{"formula": "Cd2SeTe", "sg": "P4/nmm", "case": "(100) surface, 8.3 Å film", "xc": "PBEsol", "E_vac − E_CBM [eV]": 3.87}